Computed values

a-In–Ga–Zn–O with cation ratio In:Ga:Zn = 1:2:1, Zn atom (with a share of the trapped electrons; neighbours O at 1.97, 2.05 and 2.08 Å; nearest metal Ga at 2.48 Å; 2.02 Å from the defect) at an O vacancy (charge 0; the missing O was bonded to 2 Ga and 2 Zn; nearest metals Ga at 1.3 Å, Zn at 1.8 Å, Zn at 2.0 Å, Ga at 2.4 Å and Ga at 3.2 Å)
functional: r2SCAN
remark: such values missed their lab check; a learned potential made the glass; includes a lasting rearrangement of the glass
electric quadrupole interaction constant C_Q(⁶⁷Zn): -17.3 MHz
asymmetry parameter η of the electric field gradient tensor: 0.70

amorphous indium-zinc oxide (1:3 In:Zn), Zn atom (bonded to 4 O; 2.24 Å from the defect) at interstitial H (charge -1; as a hydroxyl; nearest metals Zn at 2.2 Å, Zn at 2.4 Å, Zn at 2.5 Å, Zn at 2.5 Å and Zn at 2.6 Å)
functional: LAK on r²SCAN geometries
remark: such values missed their lab check; a learned potential made the glass; it may ionize in a larger cell; metals trap two of the electrons, and in HSE06 such forms are almost never as stable as charge +1
electric quadrupole interaction constant C_Q(⁶⁷Zn): 38.9 MHz

amorphous Ga-Zn oxide (Ga:Zn = 1:2), Zn atom (bonded to 4 O; 3.85 Å from the defect) at an O vacancy holding one H (charge -1; as H on metal; the missing O was bonded to 1 Ga and 3 Zn; nearest metals Zn at 1.7 Å, Ga at 1.9 Å, Zn at 1.9 Å, Zn at 2.0 Å and Zn at 3.5 Å)
functional: HSE06 on r²SCAN geometries
remark: such values missed their lab check; a learned potential made the glass; it may ionize in a larger cell; metals trap two of the electrons, and in HSE06 such forms are almost never as stable as charge +1; the sign means little, as η is near 1
electric quadrupole interaction constant C_Q(⁶⁷Zn): -40.7 MHz

amorphous Ga-Zn oxide (Ga:Zn = 2:1), Zn atom (bonded to 4 O; 3.57 Å from the defect) at an O vacancy holding two H (charge 0; as two H on metals; the missing O was bonded to 2 Ga and 2 Zn; nearest metals Ga at 2.2 Å, Ga at 2.4 Å, Zn at 2.5 Å, Zn at 2.6 Å and Ga at 3.6 Å)
functional: LAK on r²SCAN geometries
remark: such values missed their lab check; a learned potential made the glass
electric quadrupole interaction constant C_Q(⁶⁷Zn): 30.3 MHz

a-In–Ga–Zn–O with cation ratio In:Ga:Zn = 5:1:6, Zn atom (bonded to 5 O; 3.26 Å from the defect) at interstitial H (charge +1; as a hydroxyl; nearest metals In at 2.6 Å, In at 2.6 Å, Zn at 2.7 Å, Zn at 2.7 Å and In at 3.0 Å)
functional: LAK on r²SCAN geometries
remark: such values missed their lab check; a learned potential made the glass; the sign means little, as η is near 1
electric quadrupole interaction constant C_Q(⁶⁷Zn): -15.0 MHz

amorphous gallium-zinc oxide (1:5 Ga:Zn), Zn atom (bonded to 4 O at 1.92 to 2.03 Å), pristine, quenched model 4
functional: HSE06 on r²SCAN geometries
remark: such values missed their lab check; a learned potential made the glass
electric quadrupole interaction constant C_Q(⁶⁷Zn): 16.3 MHz

amorphous In-Ga-Zn oxide (In:Ga:Zn = 1:3:6), Zn atom (bonded to 4 O at 1.94 to 2.03 Å), defect-free, quenched sample 8
functional: HSE06 on r²SCAN geometries
remark: such values missed their lab check; a learned potential made the glass
electric quadrupole interaction constant C_Q(⁶⁷Zn): 20.2 MHz

amorphous In-Ga-Zn oxide (In:Ga:Zn = 3:1:1), Zn atom (bonded to 4 O at 1.87 to 1.98 Å), defect-free, quenched sample 8
functional: HSE06 on r²SCAN geometries
remark: such values missed their lab check; a learned potential made the glass
electric quadrupole interaction constant C_Q(⁶⁷Zn): -15.3 MHz

amorphous gallium-zinc oxide (5:1 Ga:Zn), Zn atom (bonded to 3 O and 1 H; to 4 O without the defect; 1.79 Å from the defect) at an O vacancy with one H 2.2 Å away (charge -1; as H on metal; the missing O was bonded to 2 Ga and 1 Zn; the metals nearest to the vacant site are Ga at 1.6 Å, Ga at 1.7 Å, Zn at 2.4 Å, Ga at 3.0 Å and Ga at 3.1 Å)
functional: LAK on r²SCAN geometries
remark: such values missed their lab check; a learned potential made the glass; metals trap two of the electrons
electric quadrupole interaction constant C_Q(⁶⁷Zn): -25.0 MHz

a-In–Ga–Zn–O with cation ratio In:Ga:Zn = 1:4:1, Zn atom (bonded to 5 O; to 4 O without the defect; 2.94 Å from the defect) at interstitial H (charge +1; as a hydroxyl; nearest metals Zn at 2.4 Å, In at 2.7 Å, In at 2.8 Å, Zn at 2.9 Å and Ga at 3.2 Å)
functional: LAK on r²SCAN geometries
remark: such values missed their lab check; a learned potential made the glass
electric quadrupole interaction constant C_Q(⁶⁷Zn): 34.0 MHz

amorphous In-Zn oxide (In:Zn = 1:5), Zn atom (bonded to 4 O at 1.88 to 2.11 Å), defect-free, quenched sample 3
functional: r2SCAN
remark: such values missed their lab check; a learned potential made the glass
electric quadrupole interaction constant C_Q(⁶⁷Zn): -25.7 MHz
asymmetry parameter η of the electric field gradient tensor: 0.34

amorphous indium-zinc oxide (5:1 In:Zn), Zn atom (bonded to 4 O; 3.99 Å from the defect) at an O vacancy with one H 3.7 Å away (charge -1; as H on metal; the missing O was bonded to 3 In; the metals nearest to the vacant site are In at 1.9 Å, In at 2.0 Å, In at 2.4 Å, In at 2.7 Å and Zn at 4.0 Å)
functional: HSE06 on r²SCAN geometries
remark: such values missed their lab check; a learned potential made the glass; the structure isn't a minimum in HSE06; it may ionize in a larger cell; metals trap two of the electrons, and in HSE06 such forms are almost never as stable as charge +1
electric quadrupole interaction constant C_Q(⁶⁷Zn): -19.6 MHz